Computed values

Q: What does r²SCAN give for BiNbO4 (Cmc21, #36) (+1% biaxial strain in the (001) plane)?
A: The longest distance from Bi to its first shell of neighbours is 2.837 Å and the strain normal to the (001) plane is -0.732 %.

Task: estimate the r²SCAN result for Rb2BiSbO4 (C2, #5) (-1.5% uniaxial strain along [100]).
Answer: longest distance from Bi to its first shell of neighbours 2.310 Å and mean transverse strain 0.608 %

Q: What does r²SCAN give for BiO2 (C2/c, #15) (-0.8% uniaxial strain along [100])?
A: The longest distance from Bi to its first shell of neighbours is 2.312 Å and the mean transverse strain is 0.208 %.

Task: estimate the r²SCAN result for B5P2AsBi2 (C2, #5) (at 5 GPa).
Answer: longest distance from Bi to its first shell of neighbours 2.322 Å and change in volume -3.675 %

Q: What does r2SCAN+D3(BJ) give for Bi4SOSe2Cl4 (Cm) (+3% uniaxial strain along [001])?
A: The longest distance from Bi to its first shell of neighbours is 3.181 Å and the mean transverse strain is -0.761 %.

Task: estimate the HSE06 result for Rb2LiBi (Cmcm, #63) (+1% biaxial strain in the (001) plane).
Answer: longest distance from Bi to its first shell of neighbours 2.759 Å and strain normal to the (001) plane -0.728 %

Task: estimate the r2SCAN+D3(BJ) result for BaBi2O4 (C2/m, #12) (at 6 GPa).
Answer: longest distance from Bi to its first shell of neighbours 2.298 Å and change in volume -12.54 %

Task: estimate the r2SCAN+D3(BJ) result for bismuthinite (Bi2S3) (Pnma) (-2.4% uniaxial strain along [001]).
Answer: longest distance from Bi to its first shell of neighbours 3.416 Å and mean transverse strain 0.672 %